Simulation summary

At the r²SCAN+rVV10 level, tetragonal lanthanum diselenide (LaSe2) (P4/nmm) (element: La) shows a principal component of the electric field gradient at the lanthanum nucleus of -1.85 10²¹ V/m², a La quadrupolar asymmetry parameter ηQ of 0.00, a ¹³⁹La quadrupolar coupling constant of 9.22 MHz and a ¹³⁹La ν_NQR (highest transition) of 1.97 MHz.